compound, symmetry, theory, calculated energy band gap [eV]
cubic Mg4B6O12S, "I-43m, no. 217", r2SCAN, 6.45